When CdI2-type silicon disulfide (at 4.5 gigapascals) is calculated with DD-RSH-CAM, the calculated minimum direct band gap is 2.987 eV.